- amorphous Al2O3 on amorphous InGaZn4O7, Al atom (bonded to 5 O at 1.80 to 1.92 Å; 2.3 Å from the defect's centre; 2.1 Å into the amorphous Al2O3 from the interface) at an O vacancy with added F (charge +1; 2.1 Å into the amorphous Al2O3 from the interface) in a stack: r2SCAN ΔSCF on HSE06 geometries (remark: atoms' shifts narrowly missed their lab check; one small model of the interface; the frozen core made Al's shifts 12% off in test molecules) core-level Al 2p binding-energy shift (relative to the mean line inside the amorphous Al2O3 without the defect) 0.13 eV
- (101) surface of α-cristobalite SiO₂ with a single-silanol density of 4.9 nm⁻², etch step (*O)3SiF + HF(g) + H2O(g) → (*O)2SiF2 + *OH + H2O(g) (HF breaking the Si-O back bond, with H2O as the proton's relay; biaxially strained by -4%), 1.50 nm² supercell: HSE06-D3(BJ)//r2SCAN+rVV10 with a ωB97M-V cluster correction (remark: not checked against measurements) co-adsorption energy of both molecules before reaction (negative if bound) -1.15 eV, reaction energy (from the separated reactants to the separated products) 0.25 eV, reaction energy (from the separated reactants to the adsorbed products, before desorption) -0.10 eV